Computed values

* bare Co(0001) slab, recoil ejection of Co from the surface, velocity given to the outermost Co at 25° to the outward normal, random open azimuth, bonded to the surface through 9 Co–Co bonds, 0.63 nm² cell, T = 0 K: r2SCAN molecular dynamics (remark: not checked against measurements) outward kinetic energy left to the Co once it has escaped (estimated after a recoil of 7.9 eV) 0.10 eV, outward kinetic energy left to the Co once it has escaped (estimated after a recoil of 8.334 eV) 0.48 eV, outward kinetic energy left to the Co once it has escaped (estimated after a recoil of 9.541 eV) 1.57 eV